Calculated properties

DFT-r2SCAN gives Pt3NiSi4 (Cm) an average distance between Ni and its 6 nearest neighbours of 2.404 Å.